| Formula | Theory | Remark | Result |
|---|---|---|---|
| Cu(111) [Fm-3m]/RbAgO(110) [I4/mmm] interface | r2SCAN+rVV10 with HSE06 band edges | this method failed a lab check: a barrier's change between two metals on one substrate | electron barrier 0.703 eV; hole barrier 2.18 eV |
| film of BaMgF4(010) [Cmc2_1] on CuGaS2(101) [I-42d] | r2SCAN+rVV10 with HSE06 band edges | - | valence offset (film less substrate) -4.78 eV; conduction offset (film less substrate) 2.50 eV |